{"compound": "Hf3Nb2Ge3C", "space_group": "P6_3/mcm, hexagonal", "method": "DFT-PBEsol", "direction-averaged CLTE (PBEsol, full QHA, T = 300 K) [×10⁻⁶ K⁻¹]": 7.3, "PBEsol percentage of the other modes' thermal expansion cancelled at room temperature by phonons that stiffen on expansion [%]": 0.0, "PBEsol thermal expansion mismatch with 8 × 10⁻⁶/K (average linear coefficient from 300 to 1000 K) [×10⁻⁶ K⁻¹]": 0.4}
{"compound": "ErTl3", "space_group": "Pm-3m, cubic", "method": "DFT-PBEsol", "direction-averaged CLTE (PBEsol, full QHA, T = 300 K) [×10⁻⁶ K⁻¹]": 24.9, "isentropic temperature-pressure coefficient (PBEsol, 300 K) [K/GPa]": 11.3}
{"compound": "Ca4Rh6InP6", "space_group": "Im-3m, cubic", "method": "DFT-PBEsol", "direction-averaged CLTE (PBEsol, full QHA, T = 300 K) [×10⁻⁶ K⁻¹]": 12.7, "PBEsol percentage of the other modes' thermal expansion cancelled at room temperature by phonons that stiffen on expansion [%]": 0.0}
{"compound": "Hf3Ta2Ga3H", "space_group": "P6_3/mcm, hexagonal", "method": "DFT-PBEsol", "direction-averaged CLTE (PBEsol, full QHA, T = 300 K) [×10⁻⁶ K⁻¹]": 9.7, "PBEsol percentage of the other modes' thermal expansion cancelled at room temperature by phonons that stiffen on expansion [%]": 0.0}
{"compound": "La3LuO", "space_group": "Pm-3m, cubic", "method": "DFT-PBEsol", "direction-averaged CLTE (PBEsol, full QHA, T = 300 K) [×10⁻⁶ K⁻¹]": 11.2, "fraction of the positive contribution to thermal expansion canceled by modes with negative Grüneisen parameters at room temperature (PBEsol) [%]": 0.0, "absolute value of the thermal pressure coefficient at room temperature (PBEsol) [MPa/K]": 1.88}
{"compound": "La3HfSb5", "space_group": "P63/mcm", "method": "DFT-PBEsol", "direction-averaged CLTE (PBEsol, full QHA, T = 300 K) [×10⁻⁶ K⁻¹]": 13.3, "PBEsol percentage of the other modes' thermal expansion cancelled at room temperature by phonons that stiffen on expansion [%]": 0.0, "PBEsol thermal expansion mismatch with 8 × 10⁻⁶/K (average linear coefficient from 300 to 1000 K) [×10⁻⁶ K⁻¹]": 4.6}
{"compound": "YbAuHg", "space_group": "P-62m", "method": "DFT-PBEsol", "direction-averaged CLTE (PBEsol, full QHA, T = 300 K) [×10⁻⁶ K⁻¹]": 19.3, "PBEsol percentage of the other modes' thermal expansion cancelled at room temperature by phonons that stiffen on expansion [%]": 4}
{"compound": "Mo2NiAl2B2", "space_group": "Cmmm, orthorhombic", "method": "DFT-PBEsol", "direction-averaged CLTE (PBEsol, full QHA, T = 300 K) [×10⁻⁶ K⁻¹]": 8.3, "fraction of the positive contribution to thermal expansion canceled by modes with negative Grüneisen parameters at room temperature (PBEsol) [%]": 0.0}
{"compound": "PdAs2", "space_group": "Pnnm, orthorhombic", "method": "PBEsol, fully quasi-harmonic", "direction-averaged CLTE (PBEsol, full QHA, T = 300 K) [×10⁻⁶ K⁻¹]": 9.3}
{"compound": "LiZn2", "space_group": "Cmmm, orthorhombic", "method": "PBEsol, fully quasi-harmonic", "direction-averaged CLTE (PBEsol, full QHA, T = 300 K) [×10⁻⁶ K⁻¹]": 33.7}
{"compound": "AlGe3Si6", "space_group": "I-4m2, tetragonal", "method": "PBEsol, fully quasi-harmonic", "direction-averaged CLTE (PBEsol, full QHA, T = 300 K) [×10⁻⁶ K⁻¹]": 2.7}
{"compound": "PrBi", "space_group": "Fm-3m", "method": "DFT-PBEsol", "direction-averaged CLTE (PBEsol, full QHA, T = 300 K) [×10⁻⁶ K⁻¹]": 11.6, "PBEsol percentage of the other modes' thermal expansion cancelled at room temperature by phonons that stiffen on expansion [%]": 1}
{"compound": "Zr5Si3B", "space_group": "P6_3/mcm, hexagonal", "method": "DFT-PBEsol", "direction-averaged CLTE (PBEsol, full QHA, T = 300 K) [×10⁻⁶ K⁻¹]": 6.9, "PBEsol percentage of the other modes' thermal expansion cancelled at room temperature by phonons that stiffen on expansion [%]": 1}
{"compound": "PaTiTc2", "space_group": "Fm-3m, cubic", "method": "PBEsol, fully quasi-harmonic", "direction-averaged CLTE (PBEsol, full QHA, T = 300 K) [×10⁻⁶ K⁻¹]": 7.6}
{"compound": "PdP2", "space_group": "I-42d, tetragonal", "method": "PBEsol, fully quasi-harmonic", "direction-averaged CLTE (PBEsol, full QHA, T = 300 K) [×10⁻⁶ K⁻¹]": 5.7}
{"compound": "Zr5Bi3As", "space_group": "P6_3/mcm, hexagonal", "method": "DFT-PBEsol", "direction-averaged CLTE (PBEsol, full QHA, T = 300 K) [×10⁻⁶ K⁻¹]": 12.8, "PBEsol percentage of the other modes' thermal expansion cancelled at room temperature by phonons that stiffen on expansion [%]": 0.0}
{"compound": "D023 HfAl3", "space_group": "I4/mmm", "method": "PBEsol, fully quasi-harmonic", "direction-averaged CLTE (PBEsol, full QHA, T = 300 K) [×10⁻⁶ K⁻¹]": 11.2}
{"compound": "Mn4BeB4", "space_group": "Immm, orthorhombic", "method": "DFT-PBEsol", "direction-averaged CLTE (PBEsol, full QHA, T = 300 K) [×10⁻⁶ K⁻¹]": 6.0, "fraction of the positive contribution to thermal expansion canceled by modes with negative Grüneisen parameters at room temperature (PBEsol) [%]": 0.0}
{"compound": "Ac4PdTl12", "space_group": "Im-3m", "method": "DFT-PBEsol", "direction-averaged CLTE (PBEsol, full QHA, T = 300 K) [×10⁻⁶ K⁻¹]": 23.6, "PBEsol percentage of the other modes' thermal expansion cancelled at room temperature by phonons that stiffen on expansion [%]": 0.0, "mean linear CTE mismatch vs 21 × 10⁻⁶/K at room temperature (PBEsol) [×10⁻⁶ K⁻¹]": 0.9}
{"compound": "KBaOs4P4", "space_group": "Cmmm, orthorhombic", "method": "PBEsol, fully quasi-harmonic", "direction-averaged CLTE (PBEsol, full QHA, T = 300 K) [×10⁻⁶ K⁻¹]": 11.0}
{"compound": "BaAl4", "space_group": "I4/mmm, tetragonal", "method": "DFT-PBEsol", "direction-averaged CLTE (PBEsol, full QHA, T = 300 K) [×10⁻⁶ K⁻¹]": 16.0, "PBEsol percentage of the other modes' thermal expansion cancelled at room temperature by phonons that stiffen on expansion [%]": 0.0}
{"compound": "ThB2", "space_group": "P6/mmm, hexagonal", "method": "PBEsol, fully quasi-harmonic", "direction-averaged CLTE (PBEsol, full QHA, T = 300 K) [×10⁻⁶ K⁻¹]": 6.3}
{"compound": "Y3PaC2H4", "space_group": "P-3m1, trigonal", "method": "PBEsol, fully quasi-harmonic", "direction-averaged CLTE (PBEsol, full QHA, T = 300 K) [×10⁻⁶ K⁻¹]": 6.6}
{"compound": "Hf3Al2", "space_group": "P4_2/mnm, tetragonal", "method": "DFT-PBEsol", "direction-averaged CLTE (PBEsol, full QHA, T = 300 K) [×10⁻⁶ K⁻¹]": 9.1, "PBEsol percentage of the other modes' thermal expansion cancelled at room temperature by phonons that stiffen on expansion [%]": 0.0}